crystal; case; theory; remark; distance from the vacancy to the nearest Ru atom after relaxation [Å]; distance from the vacancy to the nearest O atom after relaxation [Å]; distance from the vacancy to the nearest Hf atom after relaxation [Å]
orthorhombic (Pca2_1) HfO2(111) ferroelectric capacitor with Ru(0001) electrodes at zero bias; 6 cation planes thick, hcp Ru strained to fit the film, abrupt single-domain model, polarization counted from cubic fluorite, polarized from bottom to top, with one O vacancy in the outermost layer at the top interface, one per 45 Å², neutral cell; r2SCAN+rVV10; not checked against measurements; 2.25; 2.18; 2.06